First-principles data

formula & symmetry & method & result \\
\hline
orthorhombic Ba₂Hf₃O₈ & Cmmm, orthorhombic & DFT (PBE) & total magnetic moment per atom 0.00 μB/atom \\
triclinic Na₄CuO₄ & P1̄, triclinic & DFT (r2SCAN) & computed direct gap Eg^dir 0.95 eV \\
cubic CrTi₃N₄ & Pm3̄m, cubic & DFT (r2SCAN) & total magnetic moment per atom 0.29 μB/atom \\
rhombohedral RuReCl₆ & R3, rhombohedral & r²SCAN+rVV10 & heat of formation -0.84 eV atom⁻¹ \\
BeSiO3 & Aem2 & hybrid DFT (HSE06) & heat of formation -2.88 eV atom⁻¹ \\
orthorhombic LaAu₂ & Imma, orthorhombic & DFT (PBE) & atomic volume 24.5 Å3/atom \\
tetragonal La₂CdGa₂ & P4/mbm, tetragonal & DFT (r2SCAN) & heat of formation -0.59 eV atom⁻¹ \\
orthorhombic Cu₃Co₃O₈ & Imm2, orthorhombic & DFT (r2SCAN) & crystallographic density Dx 6.13 g cm⁻³; signed distance to the hull of all other phases (positive above) 44 meV/atom; cohesive energy 4.48 eV atom⁻¹; density of states at the Fermi level 0.38 per eV per atom \\